According to TPSS, ordered Sn0.75Ge0.25 in P3m1 has an E_form of 0.05 eV per atom.

At the DFT-PBEsol level, wurtzite GaSb ((0001) in-plane biaxial strain of +3.6%) shows a unit-cell edge length a of 4.463 Å, a lattice parameter c of 6.991 Å, a calculated density of 5.274 g/cm3, an average nearest-neighbor distance of 2.667 Å, a minimum distance from Sb to its nearest neighbors of 2.667 Å and a largest Sb–ligand distance in the first coordination shell of 2.706 Å. In the lab, unstrained GaSb (F-43m) shows a density of 5.62 g/cm³ (298 K).

At the DFT (r2SCAN) level, ordered Ge0.5Si0.5O2 in P321 ((0001) in-plane biaxial strain of +1%) shows a unit-cell edge length a of 5.156 Å, a lattice parameter c of 8.864 Å, a calculated density of 2.681 g/cm3, an average nearest-neighbor distance of 1.660 Å, a minimum distance from O to its nearest neighbors of 1.604 Å and a largest O–ligand distance in the first coordination shell of 1.744 Å.

At the PET-OMat-S (machine-learned potential) level, ordered AlP0.5As0.5 in Cm ((001) biaxial strain, ε∥ = +1.6%, ε⊥ = 0) shows an E_strained − E_unstrained of 6.391 meV per atom and an average in-plane stress (tensile positive) of 2.780 GPa.

According to RPBE, ZrC in R3m (remark: doubtful: it includes the strain energy of another functional's geometry) has an E_form of -0.38 eV per atom. In the lab, ZrC (cubic, NaCl-type, Fm-3m) shows a formation enthalpy of -202.1 kJ/mol.

According to PW91, SnO2 in P4_2/nmc has a calculated direct band gap of 0.936 eV. In experiments on SnO2 (P42/mnm), the band gap is 3.6 eV (n-type).

At the SevenNet-l3i5 (machine-learned potential) level, TiCuBi in P6_3/mmc (remark: doubtful: it relaxed to a cell whose proportions differ from the given one's by over 8%) shows a Voigt–Reuss–Hill shear modulus of 8.46 GPa, a Young's modulus (Voigt–Reuss–Hill average) of 24.69 GPa, a C11 of 111.4 GPa, a C12 of 109.6 GPa, a C13 of 83.92 GPa and a C33 of 131.2 GPa.

According to PW91, bcc Cu has a density of states within about 0.2 eV of the Fermi energy of 0.316 states/eV per atom and a mean carrier speed at the Fermi energy of 10.76 10⁵ m/s.

According to MACE-MPA-0 (machine-learned potential), ordered Mg2Ge0.5Si0.5O4 in P3m1 has a Voigt–Reuss–Hill shear modulus of 57.24 GPa, a Young's modulus (Voigt–Reuss–Hill average) of 145.8 GPa, a C11 of 153.4 GPa, a C12 of 73.48 GPa, a C13 of 58.09 GPa and a C33 of 312.0 GPa.

According to DFT-PBEsol, In3AlGa2P6 in P31m ((0001) in-plane biaxial strain of +2%) has a minimum optical phonon frequency ω_min at the Γ point (imaginary modes negative) of 63.86 cm-1.

At the DFT-PBE level, Sn2PbSi in Pmm2 ((001) in-plane biaxial strain of +0.75%) shows a V/N of 34.1 A^3/atom.

According to DFT (LDA), MoReS4 in Pm has a V/N of 16.6 A^3/atom.

According to DFT-PBEsol, ordered CdAl1.5Ga0.5S4 in C2 ((010) in-plane biaxial strain of +4.5%) (remark: doubtful) has a direction-averaged hole mass mh (harmonic mean) of 0.965 m₀.

At the mBJ level, TiWO5 in C2 (at the lattice parameters of HfWO5) shows an electron effective mass m* of 1.86 m₀.

At the DFT (r2SCAN) level, Mo3Cr3Ga2 in R32 shows a V/N of 13.5 A^3/atom.

According to DFT (LDA), Cd6S2Se3Te in P3m1 has a C44 of 13.46 GPa, a Voigt-Reuss-Hill Poisson ratio ν_VRH of 0.375, a vL (polycrystal) of 3.716 km s⁻¹, an isotropic aggregate VS of 1.660 km s⁻¹ and an elastic Debye temperature θD of 186.1 K.